r²SCAN+rVV10 run on α-cristobalite SiO₂(101) with a single-silanol density of 4.9 nm⁻², band of the Si-O stretch of OH bonded to Si (mixed with the motion of the slab's own bonds; one mode per cell) at the reacting site before the step O-SiH3* + H2O → O-SiH2(OH)* + H2 (earlier: SiH3(NiPr2) binds at O-H and loses NiPr2 as HNiPr2), 1.6 nm² surface cell (remark: not checked against measurements) finished: infrared intensity per cell for polarization perpendicular to the surface = 22 km/mol
r²SCAN+rVV10 run on H–Si(100)(2×1) with one Si–H bond per dimer atom, band of the antisymmetric Si-O stretch of O bonded to C and Si (mixed with the skeletal bend at Si bonded to C, two O and Si; one mode per cell) at the reacting site after the step Si-H* + Si(nPr)(OMe)3 → Si-Si(nPr)(OMe)2* + MeOH, 1.2 nm² surface cell (remark: not checked against measurements; this method's intensities are noisy on Si and Ge, and weak ones by twofold or more; the product may have lower forms) finished: infrared intensity per cell for polarization perpendicular to the surface = 8.9 km/mol